DFT results

bare Ge(100), with buckled dimers (p(2×2)), Br atom (bonded to Ge of the surface; one of 2 alike) of reacted Br2 (split into 2 × Br (on Ge)), coverage 0.78 per nm² by r²SCAN ΔSCF on r²SCAN+rVV10 geometries (remark: its lab check passed, but had no case like this; other products may be lower) -> core-level Br 3d5/2 binding energy (from the vacuum level of the adsorbate-free surface, calibrated to one measured line) 73.38 eV
HfO2(-111) (monoclinic, hydroxylated, 2.3 terminal OH nm⁻² + 2.3 bridging OH nm⁻²), Br atom (bonded to Si, and to Hf of the surface; one of 2 alike) of intact adsorbed SiBr4, coverage 0.76 per nm² by HSE06 ΔSCF on r²SCAN+rVV10 geometries (remark: its lab check passed, but had no case like this; partly dissociated, with a bond stretched by over 18%; at best metastable, as a reacted form is lower) -> core-level Br 3d5/2 binding energy (from the vacuum level of the adsorbate-free surface, calibrated to one measured line) 74.11 eV
clean Mo(110), Br atom (bonded to Ti, and to 2 Mo of the surface; one of 2 alike) of intact adsorbed TiBr4, coverage 0.89 per nm² by PBEsol ΔSCF on r²SCAN+rVV10 geometries (remark: its lab check passed, but had no case like this; partly dissociated, with a bond stretched by over 18%; at best metastable, as a reacted form is lower) -> core-level Br 3d5/2 binding energy (from the Fermi level, calibrated to one measured line) 69.76 eV